Relaxed structures from a DFT study of Sc on Si's site at the Si core of the basal 30° Shockley partial in SiC (P63mc)

They can include metastable forms and reference structures, such as a clean host or a free molecule. Learned potentials proposed many of the starting structures, and made any amorphous part.

The defect in the dipole's cell (C448ScSi447, charge -1), relaxed in r2SCAN:
896
Lattice="19.1785 -20.1684 -0.681 18.2296 20.1684 0.7312 0 0 12.3107" pbc="T T T"
Si 11.868 0.265 0.047
Si 17.144 0.311 0.033
Si 20.817 -2.199 0.135
C 15.393 -0.33 0.088
C 17.28 -17.959 0.189
Si 20.838 -17.333 0.193
C 20.89 -15.442 0.247
C 20.896 -5.354 0.243
Si 19.105 -4.729 0.23
C 19.05 -2.834 0.16
C 24.43 -2.805 0.188
Si 15.491 -2.219 0.194
Si 26.21 -2.141 0.2
C 15.555 -15.436 0.282
Si 19.114 -14.81 0.257
C 19.143 -12.914 0.289
C 24.502 -12.927 0.313
Si 15.582 -12.289 0.323
Si 20.925 -12.29 0.29
C 15.594 -10.402 0.324
C 20.933 -10.399 0.302
Si 17.369 -9.773 0.301
Si 22.714 -9.763 0.323
C 17.363 -7.879 0.284
C 22.706 -7.863 0.317
Si 15.583 -7.26 0.299
Si 20.918 -7.244 0.284
C 15.562 -5.374 0.272
Si 13.782 -4.756 0.312
Si 24.472 -4.698 0.279
C 13.741 -2.862 0.277
Si 10.25 -2.318 0.338
C 13.805 -12.9 0.363
C 10.256 -10.392 0.428
C 26.288 -10.405 0.384
Si 12.034 -9.775 0.375
C 12.033 -7.89 0.356
Si 10.252 -7.285 0.418
Si 26.285 -7.212 0.392
C 10.249 -5.411 0.422
C 26.28 -5.303 0.359
Si 28.071 -9.769 0.45
C 28.067 -7.858 0.477
Si 8.479 -4.784 0.496
Si 29.896 -4.701 0.544
C 8.486 -2.905 0.535
C 31.675 -5.356 0.596
C 29.946 -2.811 0.605
Si 4.998 -2.222 0.65
Si 8.667 0.248 0.592
C 3.221 -2.845 0.665
Si 31.768 -2.208 0.687
C 5.075 -0.327 0.748
C 31.911 -0.339 0.83
Si 3.327 0.312 0.776
Si 35.426 0.319 0.835
Si 30.178 0.329 0.902
C 3.429 2.202 0.872
Si 7.051 2.787 0.937
C 8.848 2.115 0.989
C 30.388 2.153 0.997
Si 33.746 2.84 0.955
C 7.091 4.685 0.995
Si 5.303 5.338 0.963
Si 7.111 7.86 1.04
Si 10.698 5.297 1.122
Si 32.012 5.371 1.065
C 10.689 7.211 1.124
Sc 28.437 2.913 1.176
C 28.476 5.016 1.162
Si 26.706 5.446 1.244
C 26.681 7.328 1.236
Si 12.472 7.852 1.206
Si 28.486 7.887 1.174
C 12.464 9.752 1.216
Si 24.926 10.401 1.229
C 24.927 12.284 1.224
Si 12.473 12.921 1.248
C 25.005 2.249 1.322
C 12.496 4.683 1.259
C 23.18 4.753 1.325
Si 16.076 5.349 1.329
Si 21.405 5.371 1.345
C 16.051 7.245 1.284
C 21.381 7.264 1.311
Si 17.827 7.875 1.305
Si 23.153 7.895 1.286
C 17.817 9.764 1.293
C 23.148 9.777 1.267
Si 14.249 10.388 1.262
Si 19.597 10.398 1.293
C 14.254 12.287 1.282
C 19.604 12.292 1.3
Si 17.828 12.914 1.308
Si 23.158 12.909 1.27
C 17.854 14.803 1.339
C 23.174 14.793 1.301
Si 16.082 15.436 1.338
Si 21.41 15.431 1.337
Si 25.074 0.348 1.439
C 14.339 2.189 1.424
C 19.7 2.215 1.431
Si 12.523 2.786 1.355
Si 17.915 2.836 1.429
Si 23.229 2.863 1.375
C 17.862 4.726 1.36
C 16.135 17.329 1.399
Si 17.924 17.962 1.416
C 23.337 -0.299 1.528
Si 19.805 0.32 1.537
C 18.009 19.857 1.493
C 18.057 -0.322 1.576
Si 14.451 0.298 1.601
C 19.937 -17.96 1.718
Si 18.171 -17.33 1.737
C 16.393 -2.846 1.733
C 21.726 -2.824 1.697
Si 18.149 -2.21 1.687
Si 23.499 -2.182 1.691
C 12.662 -0.351 1.695
C 18.218 -15.44 1.791
Si 16.446 -14.808 1.82
Si 21.793 -14.815 1.796
C 21.82 -12.916 1.827
Si 18.251 -12.291 1.833
Si 23.606 -12.294 1.85
C 18.261 -10.402 1.839
Si 20.038 -9.768 1.838
C 14.696 -7.877 1.847
C 20.031 -7.872 1.825
Si 18.248 -7.253 1.816
C 18.225 -5.365 1.781
C 23.58 -5.339 1.82
Si 16.441 -4.739 1.793
Si 21.781 -4.718 1.776
C 27.207 -2.731 1.817
Si 12.828 -2.234 1.808
C 16.473 -12.913 1.852
Si 12.926 -12.268 1.916
C 12.932 -10.389 1.906
C 23.61 -10.397 1.868
Si 14.703 -9.769 1.866
Si 25.393 -9.76 1.913
C 25.387 -7.85 1.92
Si 12.913 -7.266 1.883
Si 23.597 -7.232 1.861
C 12.894 -5.378 1.867
Si 11.114 -4.758 1.944
Si 27.191 -4.657 1.904
Si 9.364 -9.774 1.974
C 9.362 -7.895 1.962
Si 7.589 -7.276 2.023
Si 28.966 -7.225 2.034
C 7.598 -5.399 2.046
C 11.067 -2.831 1.951
C 28.976 -5.323 2.051
Si 5.838 -4.75 2.105
Si 7.665 -2.259 2.117
Si 29.053 -2.159 2.143
Si 32.583 -4.728 2.161
C 5.876 -2.855 2.163
C 32.638 -2.838 2.231
Si 2.349 -2.209 2.215
C 7.827 -0.367 2.195
Si 34.434 -2.204 2.266
C 2.423 -0.314 2.292
Si 0.67 0.318 2.314
Si 6.026 0.287 2.276
C 29.269 -0.299 2.445
C 34.531 -0.31 2.364
Si 32.769 0.326 2.394
Si 27.62 0.553 2.389
C 6.127 2.175 2.444
Si 4.346 2.82 2.428
C 32.877 2.217 2.505
Si 31.112 2.845 2.547
C 4.396 4.713 2.486
Si 9.781 2.727 2.619
C 9.791 4.645 2.625
C 31.123 4.748 2.608
Si 8.001 5.309 2.559
C 8.008 7.221 2.584
Si 29.363 5.44 2.69
C 29.387 7.324 2.723
Si 9.792 7.849 2.652
C 9.787 9.754 2.679
Si 11.569 10.391 2.745
C 25.822 4.788 2.806
Si 13.394 5.329 2.8
C 13.374 7.23 2.76
C 24.037 7.283 2.825
Si 15.153 7.865 2.811
Si 20.493 7.883 2.847
Si 25.81 7.913 2.781
C 15.143 9.757 2.807
C 20.485 9.77 2.83
C 25.811 9.788 2.764
Si 16.926 10.393 2.829
Si 22.262 10.402 2.811
C 11.57 12.297 2.772
C 16.933 12.289 2.842
C 22.267 12.291 2.812
Si 15.154 12.913 2.83
Si 20.496 12.914 2.839
C 11.606 2.135 2.897
C 22.35 2.229 2.934
Si 25.824 2.9 2.877
C 15.189 4.713 2.868
C 20.523 4.736 2.896
Si 18.744 5.36 2.891
Si 24.055 5.394 2.851
C 18.718 7.255 2.851
C 15.181 14.803 2.862
C 20.517 14.801 2.87
Si 18.75 15.435 2.887
C 18.797 17.328 2.945
C 26.031 -0.276 2.983
Si 22.444 0.335 3.049
C 17.034 2.206 2.977
C 27.5 2.262 2.951
Si 15.238 2.823 2.951
Si 20.574 2.847 2.954
C 15.402 -0.334 3.133
C 20.695 -0.312 3.095
Si 17.149 0.31 3.09
C 19.048 -2.834 3.241
Si 20.813 -2.199 3.215
C 17.285 -17.957 3.271
Si 20.839 -17.333 3.269
C 20.891 -15.442 3.324
Si 19.114 -14.81 3.334
C 15.563 -5.375 3.347
C 20.895 -5.355 3.322
Si 19.104 -4.729 3.309
C 13.742 -2.866 3.333
C 24.44 -2.798 3.264
Si 15.491 -2.222 3.259
Si 26.227 -2.127 3.277
Si 11.792 0.255 3.296
C 15.557 -15.434 3.36
C 13.811 -12.902 3.441
C 19.143 -12.914 3.366
C 24.5 -12.924 3.391
Si 15.586 -12.289 3.399
Si 20.925 -12.29 3.367
C 15.594 -10.402 3.399
C 20.933 -10.399 3.379
Si 17.369 -9.773 3.378
Si 22.714 -9.764 3.401
C 12.033 -7.889 3.434
C 17.363 -7.879 3.361
C 22.705 -7.864 3.396
Si 15.583 -7.261 3.376
Si 20.918 -7.245 3.362
C 26.281 -5.303 3.435
Si 13.783 -4.758 3.385
Si 24.476 -4.694 3.356
C 10.254 -10.379 3.509
C 26.288 -10.405 3.462
Si 12.036 -9.772 3.451
Si 28.07 -9.769 3.528
Si 10.252 -7.286 3.486
Si 26.285 -7.212 3.469
C 10.248 -5.414 3.492
C 28.067 -7.858 3.554
Si 8.476 -4.79 3.585
Si 29.893 -4.7 3.626
C 8.474 -2.916 3.646
Si 10.229 -2.316 3.598
C 31.672 -5.356 3.675
C 3.221 -2.844 3.737
C 29.936 -2.807 3.694
Si 5 -2.221 3.719
Si 31.748 -2.187 3.771
C 5.085 -0.327 3.791
Si 3.331 0.312 3.833
Si 8.594 0.263 3.841
C 31.86 -0.294 3.926
Si 35.428 0.321 3.913
C 3.432 2.202 3.947
Si 30.096 0.358 3.996
Si 7.037 2.803 4.022
Si 33.754 2.844 4.038
Si 5.3 5.343 4.042
C 8.813 2.139 4.085
C 30.206 2.243 4.103
C 7.083 4.695 4.074
Si 32.016 5.371 4.138
Si 7.111 7.86 4.118
C 10.218 -0.506 4.16
Si 10.699 5.297 4.196
C 10.69 7.211 4.2
Si 28.461 2.922 4.279
C 12.502 4.688 4.33
C 28.486 4.808 4.25
Si 26.712 5.414 4.32
C 26.709 7.3 4.31
Si 12.472 7.852 4.283
Si 28.489 7.916 4.255
C 12.464 9.752 4.294
C 23.148 9.778 4.345
Si 14.248 10.389 4.339
Si 24.925 10.404 4.308
C 24.928 12.286 4.302
Si 12.472 12.921 4.326
Si 23.158 12.91 4.346
C 24.95 2.258 4.427
Si 12.536 2.796 4.426
C 17.861 4.725 4.438
C 23.172 4.755 4.405
Si 16.074 5.348 4.407
Si 21.401 5.373 4.423
C 16.05 7.244 4.362
C 21.379 7.266 4.389
Si 17.827 7.875 4.383
Si 23.152 7.896 4.364
C 17.817 9.764 4.371
Si 19.596 10.398 4.371
C 14.253 12.288 4.359
C 19.603 12.292 4.378
Si 17.828 12.914 4.386
C 17.854 14.803 4.417
C 23.174 14.794 4.374
Si 16.082 15.437 4.416
Si 21.41 15.431 4.412
Si 25.105 0.369 4.499
C 14.355 2.191 4.495
C 19.698 2.215 4.509
Si 17.912 2.835 4.507
Si 23.201 2.865 4.465
C 16.136 17.331 4.477
Si 17.924 17.963 4.494
C 23.354 -0.294 4.591
Si 19.795 0.319 4.617
C 18.009 19.857 4.573
C 18.038 -0.321 4.657
Si 14.536 0.297 4.664
C 19.942 -17.96 4.797
Si 18.175 -17.33 4.815
C 16.381 -2.842 4.812
C 21.729 -2.823 4.772
Si 18.142 -2.209 4.766
Si 23.502 -2.176 4.763
C 12.847 -0.366 4.752
C 18.22 -15.439 4.869
Si 16.447 -14.805 4.898
Si 21.79 -14.811 4.874
C 16.474 -12.911 4.931
C 21.819 -12.914 4.905
Si 18.252 -12.29 4.911
Si 23.606 -12.294 4.928
C 18.261 -10.401 4.917
C 23.61 -10.397 4.947
Si 14.707 -9.777 4.943
Si 20.038 -9.768 4.916
C 14.706 -7.892 4.924
C 20.03 -7.872 4.903
Si 18.246 -7.253 4.894
Si 23.597 -7.231 4.938
C 12.928 -5.417 4.945
C 18.221 -5.364 4.859
C 23.581 -5.338 4.896
Si 16.436 -4.737 4.872
Si 21.783 -4.717 4.853
C 27.195 -2.733 4.897
Si 12.874 -2.261 4.882
Si 12.925 -12.274 4.989
C 12.929 -10.393 4.983
Si 25.394 -9.76 4.991
C 9.363 -7.886 5.042
C 25.388 -7.849 4.998
Si 12.93 -7.286 4.961
Si 11.154 -4.837 5.018
Si 27.187 -4.657 4.983
C 11.167 -3.007 5.021
Si 9.364 -9.767 5.054
Si 7.587 -7.276 5.102
Si 28.964 -7.225 5.112
C 7.59 -5.402 5.126
C 28.972 -5.324 5.13
Si 5.829 -4.755 5.184
Si 32.582 -4.723 5.235
C 5.844 -2.869 5.243
Si 7.602 -2.251 5.199
Si 29.021 -2.143 5.221
C 32.638 -2.829 5.301
Si 2.356 -2.209 5.293
Si 34.434 -2.201 5.341
C 7.616 -0.357 5.295
C 2.442 -0.314 5.369
C 34.53 -0.307 5.437
Si 0.679 0.317 5.392
Si 5.93 0.303 5.368
C 29.16 -0.259 5.513
Si 32.773 0.333 5.464
C 6.103 2.189 5.524
Si 4.336 2.832 5.508
C 32.856 2.222 5.569
Si 31.099 2.865 5.631
C 4.39 4.721 5.564
Si 8.003 5.31 5.636
Si 9.8 2.74 5.687
C 9.797 4.652 5.702
C 31.13 4.755 5.687
C 8.008 7.221 5.662
Si 9.792 7.849 5.73
C 27.589 2.385 5.83
Si 29.372 5.427 5.762
C 13.372 7.228 5.839
C 29.379 7.305 5.78
C 9.787 9.754 5.757
C 25.814 9.783 5.838
Si 11.569 10.392 5.823
C 11.569 12.297 5.85
C 10.244 -0.515 5.9
Si 25.831 2.927 5.914
C 15.187 4.712 5.949
C 25.818 4.8 5.883
Si 13.392 5.325 5.881
Si 24.05 5.399 5.926
C 18.718 7.255 5.929
C 24.04 7.286 5.901
Si 15.152 7.865 5.889
Si 20.492 7.884 5.926
Si 25.819 7.904 5.855
C 15.143 9.757 5.885
C 20.484 9.771 5.909
Si 16.925 10.393 5.907
Si 22.262 10.403 5.888
C 16.931 12.29 5.92
C 22.268 12.293 5.889
Si 15.152 12.914 5.908
Si 20.496 12.915 5.917
C 15.179 14.805 5.939
C 20.519 14.802 5.947
C 25.945 -0.282 6.048
C 11.637 2.154 5.956
C 22.338 2.228 6.02
Si 15.233 2.822 6.031
Si 20.567 2.846 6.037
C 20.521 4.736 5.974
Si 18.743 5.36 5.969
Si 18.751 15.436 5.965
C 18.801 17.33 6.022
Si 22.453 0.335 6.118
Si 27.588 0.562 6.146
C 17.03 2.206 6.058
C 15.393 -0.33 6.244
C 20.702 -0.313 6.169
Si 11.868 0.265 6.203
Si 17.144 0.311 6.188
C 17.277 -17.957 6.343
Si 20.84 -17.332 6.348
C 19.049 -2.835 6.316
C 24.43 -2.8 6.342
Si 15.491 -2.219 6.35
Si 20.815 -2.2 6.291
C 15.556 -15.433 6.437
C 20.891 -15.442 6.402
Si 19.115 -14.809 6.412
C 19.144 -12.913 6.444
Si 20.926 -12.29 6.446
C 17.362 -7.879 6.44
Si 20.918 -7.244 6.44
C 15.562 -5.375 6.428
C 20.896 -5.354 6.399
Si 19.104 -4.729 6.386
Si 24.473 -4.695 6.435
C 13.741 -2.862 6.432
Si 26.208 -2.132 6.352
C 13.808 -12.901 6.518
C 24.502 -12.927 6.469
Si 15.585 -12.288 6.478
C 15.594 -10.402 6.479
C 20.933 -10.398 6.457
C 26.288 -10.404 6.539
Si 12.036 -9.774 6.531
Si 17.369 -9.772 6.457
Si 22.714 -9.763 6.479
C 12.033 -7.89 6.512
C 22.706 -7.862 6.473
Si 15.582 -7.261 6.454
Si 26.284 -7.211 6.548
C 26.28 -5.3 6.515
Si 13.782 -4.756 6.468
Si 10.25 -2.318 6.493
C 10.256 -10.386 6.583
Si 28.07 -9.768 6.606
C 28.066 -7.857 6.632
Si 10.252 -7.284 6.573
C 10.25 -5.411 6.577
Si 8.479 -4.784 6.651
Si 29.894 -4.697 6.698
C 8.487 -2.905 6.691
Si 8.667 0.248 6.747
C 31.673 -5.352 6.751
C 3.221 -2.845 6.82
C 29.94 -2.801 6.757
Si 4.999 -2.221 6.805
Si 31.753 -2.189 6.843
C 5.076 -0.327 6.903
Si 3.328 0.312 6.931
C 31.882 -0.296 6.987
Si 35.423 0.322 6.989
C 3.43 2.203 7.027
Si 30.142 0.351 7.062
C 8.848 2.115 7.144
Si 7.051 2.787 7.093
Si 33.743 2.845 7.111
Si 5.304 5.338 7.119
C 30.209 2.249 7.174
C 7.091 4.685 7.151
Si 32.018 5.375 7.222
Si 7.111 7.861 7.195
Si 28.485 2.987 7.304
C 28.497 4.841 7.32
Si 10.697 5.297 7.278
C 10.689 7.211 7.279
Si 28.489 7.906 7.329
C 12.496 4.683 7.414
Si 26.712 5.421 7.399
C 16.05 7.245 7.439
C 26.708 7.301 7.389
Si 12.472 7.852 7.361
Si 23.154 7.896 7.442
C 12.464 9.752 7.371
C 17.816 9.765 7.448
C 23.148 9.777 7.422
Si 14.248 10.389 7.417
Si 19.596 10.399 7.448
Si 24.926 10.399 7.384
C 14.253 12.289 7.437
C 24.927 12.283 7.379
Si 12.472 12.923 7.403
Si 23.158 12.909 7.426
C 24.986 2.253 7.48
Si 12.523 2.786 7.51
Si 23.214 2.863 7.533
C 17.86 4.726 7.515
C 23.177 4.753 7.481
Si 16.075 5.349 7.484
Si 21.402 5.372 7.501
C 21.381 7.265 7.466
Si 17.826 7.876 7.46
C 19.603 12.292 7.455
Si 17.827 12.915 7.463
C 17.853 14.804 7.494
C 23.174 14.792 7.456
Si 16.081 15.438 7.493
Si 21.41 15.431 7.492
Si 25.073 0.356 7.597
C 14.338 2.19 7.579
C 19.691 2.215 7.587
Si 17.91 2.837 7.584
C 16.134 17.333 7.553
Si 17.923 17.964 7.571
C 18.006 19.859 7.648
C 18.055 -0.323 7.732
C 23.34 -0.297 7.686
Si 19.804 0.32 7.693
Si 18.149 -2.21 7.843
Si 23.501 -2.179 7.847
Si 14.451 0.298 7.757
C 19.939 -17.959 7.871
Si 18.175 -17.329 7.888
C 18.22 -15.439 7.945
C 18.225 -5.365 7.937
Si 16.441 -4.739 7.949
Si 21.782 -4.717 7.932
C 16.392 -2.846 7.889
C 21.728 -2.823 7.852
C 12.662 -0.351 7.85
Si 16.448 -14.805 7.976
Si 21.793 -14.815 7.951
C 16.475 -12.912 8.007
C 21.82 -12.916 7.983
Si 18.252 -12.29 7.988
Si 23.606 -12.294 8.005
C 18.261 -10.401 7.994
C 23.61 -10.397 8.024
Si 14.702 -9.771 8.022
Si 20.039 -9.768 7.993
C 14.695 -7.879 8.002
C 20.031 -7.872 7.98
Si 12.913 -7.266 8.039
Si 18.248 -7.253 7.972
Si 23.597 -7.23 8.017
C 12.894 -5.378 8.023
C 23.581 -5.335 7.976
C 27.206 -2.72 7.973
Si 12.828 -2.234 7.964
Si 12.926 -12.275 8.069
C 12.929 -10.395 8.061
Si 9.363 -9.771 8.13
Si 25.393 -9.76 8.069
C 9.361 -7.894 8.117
C 25.387 -7.849 8.075
Si 11.114 -4.758 8.1
Si 27.191 -4.651 8.06
C 11.067 -2.831 8.107
Si 7.588 -7.274 8.177
Si 28.965 -7.223 8.189
C 7.598 -5.398 8.2
C 28.975 -5.319 8.205
Si 5.838 -4.749 8.261
Si 32.581 -4.722 8.313
C 5.877 -2.855 8.319
Si 7.665 -2.259 8.272
Si 29.053 -2.154 8.299
C 32.634 -2.827 8.38
Si 2.349 -2.209 8.37
Si 34.433 -2.201 8.419
C 7.828 -0.367 8.35
C 2.424 -0.314 8.447
Si 6.027 0.287 8.432
C 34.526 -0.307 8.517
Si 0.671 0.319 8.468
Si 27.639 0.558 8.503
C 29.279 -0.291 8.608
Si 32.765 0.33 8.554
C 6.128 2.175 8.599
C 32.856 2.22 8.643
Si 4.346 2.82 8.584
C 4.396 4.713 8.642
Si 31.099 2.861 8.716
Si 8.001 5.309 8.714
C 8.008 7.221 8.739
C 27.624 2.38 8.825
Si 9.781 2.727 8.775
C 9.791 4.645 8.781
C 31.13 4.753 8.767
Si 9.792 7.849 8.808
C 9.787 9.754 8.835
Si 29.372 5.423 8.853
C 13.374 7.23 8.916
C 29.379 7.303 8.858
Si 25.819 7.903 8.936
C 25.814 9.78 8.915
Si 11.569 10.392 8.9
C 11.569 12.298 8.927
Si 25.852 2.916 8.983
C 15.188 4.713 9.024
C 25.826 4.793 8.957
Si 13.394 5.329 8.955
Si 18.742 5.361 9.047
Si 24.054 5.395 9.003
C 18.718 7.255 9.006
C 24.042 7.283 8.978
Si 15.153 7.865 8.966
Si 20.492 7.884 9.002
C 15.143 9.758 8.962
C 20.484 9.771 8.985
Si 16.925 10.394 8.985
Si 22.261 10.402 8.966
C 16.932 12.29 8.998
C 22.267 12.291 8.967
Si 15.152 12.915 8.985
Si 20.495 12.914 8.995
C 15.179 14.806 9.016
C 20.517 14.801 9.025
Si 18.75 15.435 9.042
C 11.606 2.135 9.052
C 17.032 2.206 9.134
C 22.335 2.229 9.084
Si 15.237 2.823 9.107
Si 20.565 2.847 9.108
C 20.52 4.736 9.051
C 18.797 17.329 9.099
C 26.057 -0.242 9.151
Si 17.148 0.31 9.246
Si 22.445 0.336 9.207
C 15.402 -0.334 9.288
C 20.697 -0.312 9.252
C 17.287 -17.958 9.414
Si 20.839 -17.334 9.424
C 19.048 -2.834 9.396
C 24.448 -2.787 9.419
Si 15.491 -2.223 9.415
Si 20.814 -2.199 9.371
Si 26.239 -2.112 9.439
C 15.559 -15.434 9.513
C 20.891 -15.443 9.48
Si 19.114 -14.81 9.49
C 19.143 -12.914 9.522
C 24.5 -12.924 9.546
Si 20.925 -12.29 9.523
C 20.933 -10.399 9.535
Si 17.369 -9.772 9.534
C 17.363 -7.879 9.516
Si 15.583 -7.261 9.531
Si 20.918 -7.244 9.518
C 15.563 -5.375 9.502
C 20.895 -5.354 9.478
Si 13.783 -4.758 9.54
Si 19.104 -4.729 9.464
Si 24.48 -4.688 9.512
C 13.742 -2.866 9.489
Si 11.792 0.255 9.451
C 13.811 -12.902 9.594
Si 15.586 -12.289 9.554
C 15.594 -10.402 9.554
C 26.288 -10.404 9.617
Si 12.036 -9.772 9.607
Si 22.714 -9.764 9.556
C 12.033 -7.889 9.589
C 22.705 -7.863 9.551
Si 10.252 -7.286 9.641
Si 26.285 -7.21 9.624
C 10.248 -5.414 9.648
C 26.282 -5.301 9.59
C 10.254 -10.38 9.658
Si 28.071 -9.768 9.683
C 28.067 -7.857 9.709
Si 8.476 -4.79 9.74
C 31.673 -5.355 9.828
Si 29.894 -4.7 9.78
C 8.474 -2.916 9.802
C 29.939 -2.807 9.846
Si 10.229 -2.316 9.753
C 3.221 -2.844 9.892
Si 5 -2.221 9.874
Si 31.751 -2.188 9.928
C 5.085 -0.327 9.946
Si 3.331 0.312 9.988
Si 8.594 0.262 9.996
C 31.869 -0.297 10.084
Si 35.43 0.321 10.066
C 3.432 2.202 10.102
Si 30.108 0.353 10.161
C 8.813 2.139 10.241
Si 7.037 2.803 10.178
Si 33.757 2.843 10.182
C 7.083 4.695 10.23
Si 5.3 5.343 10.197
C 10.218 -0.506 10.315
C 30.216 2.237 10.25
Si 28.474 2.92 10.35
Si 32.018 5.371 10.303
Si 7.111 7.86 10.273
C 28.49 4.806 10.397
Si 10.699 5.297 10.352
C 10.69 7.211 10.355
Si 12.472 7.852 10.439
Si 28.49 7.915 10.404
C 12.464 9.752 10.449
C 24.954 2.263 10.531
C 12.502 4.688 10.485
Si 26.717 5.414 10.479
C 16.05 7.244 10.517
C 21.379 7.267 10.543
C 26.71 7.3 10.468
Si 17.827 7.875 10.538
Si 23.152 7.896 10.518
C 17.817 9.764 10.526
C 23.148 9.778 10.499
Si 14.248 10.389 10.495
Si 19.596 10.398 10.526
Si 24.926 10.403 10.459
C 14.253 12.289 10.514
C 19.603 12.292 10.533
C 24.928 12.286 10.454
Si 12.472 12.921 10.48
Si 17.828 12.914 10.541
Si 23.158 12.91 10.501
C 23.174 14.793 10.529
Si 12.536 2.796 10.581
Si 23.202 2.867 10.598
C 17.86 4.725 10.594
C 23.173 4.756 10.556
Si 16.074 5.348 10.562
Si 21.401 5.374 10.576
C 17.854 14.803 10.572
Si 16.082 15.436 10.57
Si 21.41 15.431 10.567
C 16.137 17.33 10.629
Si 17.925 17.963 10.648
C 23.365 -0.29 10.748
Si 25.12 0.377 10.663
C 14.355 2.191 10.651
C 19.697 2.215 10.666
Si 17.912 2.835 10.663
C 18.01 19.857 10.726
C 18.038 -0.32 10.812
Si 14.536 0.297 10.819
Si 19.795 0.32 10.772
C 21.733 -2.821 10.927
Si 18.142 -2.209 10.921
Si 23.507 -2.172 10.92
C 12.847 -0.366 10.907
C 19.94 -17.961 10.95
Si 18.173 -17.332 10.968
C 18.219 -15.441 11.024
Si 21.79 -14.812 11.029
Si 18.246 -7.253 11.05
C 18.222 -5.364 11.014
C 23.582 -5.336 11.049
Si 16.436 -4.737 11.027
Si 21.784 -4.716 11.008
C 16.382 -2.842 10.967
Si 12.873 -2.261 11.037
Si 16.446 -14.808 11.054
C 16.472 -12.912 11.086
C 21.818 -12.914 11.06
Si 12.926 -12.268 11.142
Si 18.251 -12.291 11.066
Si 23.606 -12.294 11.083
C 12.933 -10.388 11.139
C 18.26 -10.402 11.072
C 23.61 -10.397 11.102
Si 14.708 -9.775 11.099
Si 20.038 -9.769 11.071
Si 25.394 -9.76 11.146
C 14.707 -7.89 11.08
C 20.029 -7.872 11.058
Si 12.93 -7.286 11.117
Si 23.598 -7.23 11.092
C 12.928 -5.417 11.1
Si 27.189 -4.657 11.138
C 27.2 -2.735 11.054
Si 9.366 -9.771 11.21
C 9.364 -7.888 11.196
C 25.388 -7.849 11.152
Si 11.154 -4.837 11.174
C 11.167 -3.007 11.176
Si 7.588 -7.277 11.257
Si 28.965 -7.226 11.267
C 7.59 -5.404 11.281
C 28.974 -5.325 11.284
Si 5.829 -4.756 11.339
Si 32.585 -4.729 11.389
C 5.844 -2.869 11.398
Si 7.602 -2.251 11.354
Si 2.355 -2.209 11.448
Si 29.03 -2.15 11.379
C 32.644 -2.841 11.452
Si 34.437 -2.204 11.495
C 7.615 -0.357 11.451
C 2.442 -0.314 11.524
Si 0.678 0.316 11.546
Si 5.93 0.303 11.523
C 34.541 -0.312 11.59
Si 32.785 0.325 11.623
C 29.178 -0.278 11.672
C 6.103 2.189 11.68
C 32.886 2.216 11.704
C 27.5 2.281 11.722
Si 4.335 2.832 11.664
C 4.39 4.721 11.72
Si 9.8 2.74 11.842
Si 31.125 2.845 11.787
C 31.128 4.748 11.843
Si 8.002 5.31 11.791
C 8.008 7.221 11.817
C 9.796 4.652 11.857
Si 29.366 5.436 11.924
C 29.388 7.321 11.917
Si 9.793 7.849 11.885
C 9.787 9.754 11.912
Si 25.829 2.919 12.026
C 25.82 4.798 12.033
Si 13.392 5.325 12.036
C 13.373 7.228 11.995
Si 15.153 7.864 12.044
Si 25.812 7.913 12.011
C 15.143 9.757 12.04
C 25.812 9.789 11.989
Si 11.569 10.391 11.978
Si 22.263 10.402 12.043
C 11.57 12.297 12.005
C 22.268 12.293 12.044
C 10.244 -0.515 12.056
C 11.637 2.154 12.112
C 15.187 4.712 12.105
C 20.524 4.736 12.128
Si 18.745 5.36 12.124
Si 24.052 5.398 12.078
C 18.719 7.255 12.084
C 24.036 7.285 12.053
Si 20.493 7.884 12.08
C 20.485 9.771 12.064
Si 16.925 10.392 12.062
C 16.933 12.288 12.075
Si 15.154 12.912 12.063
Si 20.496 12.915 12.072
C 15.182 14.802 12.094
C 20.519 14.802 12.103
Si 18.751 15.435 12.12
C 25.955 -0.298 12.217
C 17.031 2.206 12.215
C 22.353 2.23 12.168
Si 15.234 2.822 12.187
Si 20.576 2.847 12.189
C 18.8 17.33 12.177
C 20.704 -0.312 12.323
Si 22.457 0.336 12.272
Si 27.598 0.564 12.26
